| Compound | Symmetry | Theory | Remark | Result |
|---|---|---|---|---|
| Al3As2Sb | C222, no. 21 | GGA-PBE | - | density 3.804 g/cm³; mean distance to the nearest neighbour 2.528 Å; lattice constant a 5.901 Å; lattice constant b 17.67 Å; lattice constant c 5.903 Å |
| LaSc2LuO6 | R3, no. 146 | GGA-PBE | doubtful: it includes the strain energy of another functional's geometry | formation energy -3.47 eV per atom |
| Na3As | P63/mmc | GGA-PBE | - | shear modulus (Hill average) 13.46 GPa; Young's modulus (Hill average) 33.72 GPa; elastic constant C11 45.04 GPa; elastic constant C12 18.39 GPa; elastic constant C13 5.72 GPa; elastic constant C33 54.32 GPa |
| NiCo2Si6 | P-3m1, no. 164 | rev-vdW-DF2 | - | volume 12.8 Å³ per atom |